DFT results

| Formula | System | Theory | Remark | Height relative to the topmost heavy atom of the surface before adsorption [Å] |
|---|---|---|---|---|
| bare (110) face of RuAl | Al atom (bonded to 2 C and Cl, and to 2 Ru and Al of the surface) of intact adsorbed AlMe2Cl, coverage = 1.00/nm2 | r2SCAN+rVV10 | at best metastable, as a reacted form is lower | 2.2 |
| dried amorphous SiO2, with strained, exposed Si and 1.4 free OH per nm² | Cl atom (bonded to Mo; Cl-Mo 2.30 Å; one of 2 alike) of intact adsorbed MoOCl4, coverage 0.69 per nm² | r2SCAN+rVV10 | one small patch, and a learned potential made the glass; the surface is metastable, as it has a lower form; at best metastable, as a reacted form is lower | 1.5 |
| amorphous Si3N4 with 4.3 NH2 and 4.3 NH per nm² | F atom (bonded to Si of the surface; F-surface Si 1.61 Å) of reacted XeF2 (split into Xe (with no bond to the surface) and 2 × F (on Si)), coverage 0.86 per nm² | r2SCAN+rVV10 | one small patch, and a learned potential made the glass; the surface is metastable, as it has a lower form; other products may be lower | -0.4 |
| bare (111)-oriented iridium surface | O atom (in C4MoO4; bonded to C; O-C 1.17 Å; one of 2 alike) of reacted Mo(CO)6 (split into C4MoO4 (on Ir) and 2 × CO (on Ir)), coverage = 0.98/nm2 | r2SCAN+rVV10 | other products may be lower | 2.8 |
| bare α-Al2O3(0001) | F atom (bonded to W, and to Al of the surface; F-W 2.22 Å, F-surface Al 1.75 Å) of intact adsorbed WF6, coverage 0.73 per nm² | r2SCAN+rVV10 | partly dissociated, with a bond stretched by over 18%; at best metastable, as a reacted form is lower; a bond of the surface opens | 2.3 |
| bare (100) face of TiN | N atom (bonded to 2 C and Zr, and to Ti of the surface; N-C 1.46 Å, N-Zr 2.20 Å, N-surface Ti 2.27 Å) of intact adsorbed ZrCp(NMe2)3, coverage = 0.86/nm2 | r2SCAN+rVV10 | - | 2.2 |
| bare Ru(0001) | F atom (bonded to Mo, and to Ru of the surface; F-Mo 2.10 Å, F-surface Ru 2.19 Å; one of 2 alike) of intact adsorbed MoF6, coverage 0.99 per nm² | r2SCAN+rVV10 | at best metastable, as a reacted form is lower | 2.1 |
| Si(100)-(2×1), with one Cl on each dimer atom | O atom (in O4Ru; bonded to Ru, and to 2 Si of the surface; O-Ru 2.17 Å, O-surface Si 1.67 to 1.68 Å; one of 2 alike) of reacted RuO4 (split into Ru (on Si) and 4 × O (on Si)), coverage 0.85 per nm² | r2SCAN+rVV10 | other products may be lower | -2.2 |
| amorphous InGaZnO4 with 6.9 OH per nm² | Cl atom (bonded to Ta; Cl-Ta 2.35 Å) of intact adsorbed TaCl5, coverage 0.86 per nm² | r2SCAN+rVV10 | one small patch, and a learned potential made the glass; the surface is metastable, as it has a lower form; at best metastable, as a reacted form is lower; a bond of the surface opens | 3.4 |
| hydroxylated anatase TiO2(001), with 4.7 terminal OH per nm² | F atom (in F5Mo; bonded to Mo, and to Ti of the surface; F-Mo 2.21 Å, F-surface Ti 1.92 Å) of reacted MoF6 (split into F5MoO (with O from the slab, on Ti) and F (on Ti)), coverage 0.78 per nm² | r2SCAN+rVV10 | the real surface's full reconstruction is left out; other products may be lower | 0.2 |
| bare C54-TiSi2(001) | F atom (bonded to C, and to Ti of the surface; F-C 1.33 Å, F-surface Ti 2.41 Å) of intact adsorbed hexafluorobutadiene, coverage 0.64 per nm² | r2SCAN+rVV10 | the thin slab distorts; the surface is metastable, as it has a lower form; at best metastable, as a reacted form is lower | 2.3 |
| uncovered (111) face of CoSi2 with a terminal silicon–cobalt–silicon trilayer | C atom (bonded to O and Co; C-O 1.14 Å, C-Co 1.75 Å) of intact adsorbed Co(CO)3(NO), coverage = 0.91/nm2 | r2SCAN+rVV10 | at best metastable, as a reacted form is lower | 2.4 |
| clean m-HfO2(-111) | N atom (bonded to 2 C and Hf, and to Hf of the surface; N-C 1.47 Å, N-Hf 2.28 Å, N-surface Hf 2.29 Å) of intact adsorbed HfCp(NMe2)3, coverage = 0.76/nm2 | r2SCAN+rVV10 | - | 1.4 |